Simulation summary

C<sub>2</sub>H<sub>5</sub> adsorbed on the (111) face of rhodium with an existing adlayer of 1.9 acac/nm², 1.57 nm² cell, acac: acetylacetonate; optB88-vdW//rev-vdW-DF2 (remark: the same calculation in rev-vdW-DF2 missed its lab check on clean surfaces; the clean surface's cell may differ in width); shift in adsorption energy vs. the clean surface (positive if weaker) -0.10 eV